Calculated properties

crystal  symmetry  theory  result
TiGeTe6  #12  r2SCAN+rVV10  me* 0.29 m_e
RbLa2AgTe4  #63  r2SCAN+rVV10  rubidium 4p occupation number per atom 6.0; Rb 4p-band center vs. VBM (occupied states) -10.85 eV; silver 4d occupation number per atom 9.9; Ag 4d-band center vs. VBM (occupied states) -3.88 eV; lanthanum 5d occupation number per atom 1.9; lanthanum 4f occupation number per atom 0.2
Li2CaMoCl8  #2  r2SCAN+U+rVV10  E_f -1.79 eV atom⁻¹
Y2NiRhB2N2  P-4m2  DFT-r2SCAN  boron 2p occupation number per atom 2.2; mean energy of the filled boron 2p states measured from the Fermi level -4.99 eV; nitrogen 2p occupation number per atom 4.1; mean energy of the filled nitrogen 2p states measured from the Fermi level -4.93 eV
Hf3NbAl8  #160  DFT-r2SCAN  intensity reflection coefficient at 450 nm 57 %; intensity reflection coefficient at 550 nm 57 %; intensity reflection coefficient at 633 nm 58 %; intensity reflection coefficient at 650 nm 58 %
Y6Ag5In  Cmmm  DFT-r2SCAN  yttrium 4d density of states at the Fermi energy per eV per yttrium atom 0.72; silver 4d density of states at the Fermi energy per eV per silver atom 0.049; indium 5s density of states at the Fermi energy per eV per indium atom 0.018; indium 5p density of states at the Fermi energy per eV per indium atom 0.53
Mg10TiSnO8(BO3)4  C2/m  DFT-r2SCAN  boron 2p occupation number per atom 1.0; B 2p-band center vs. VBM (occupied states) -4.30 eV; oxygen 2p occupation number per atom 5.2; O 2p-band center vs. VBM (occupied states) -2.19 eV
Co3Sn2  #166  DFT-r2SCAN  electronic density of states N(EF) with SO coupling 0.46 per eV per atom
BaZr2As2O  #123  DFT-r2SCAN  volume 23.1 Å³ per atom
C26H26F6N8O6Si  #2  r2SCAN+rVV10  volume 9.3 Å³ per atom
La2Fe2Ni15  #166  r2SCAN + spin-orbit coupling  magnetization due to electron spin 0.63 T
Ca5GaBi6  #12  r2SCAN+rVV10  gallium 4s occupation number per atom 1.8; mean energy of the filled gallium 4s states measured from the Fermi level -5.24 eV; gallium 4p occupation number per atom 1.7; bismuth 6s occupation number per atom 1.9; mean energy of the filled bismuth 6s states measured from the Fermi level -10.97 eV; bismuth 6p occupation number per atom 4.0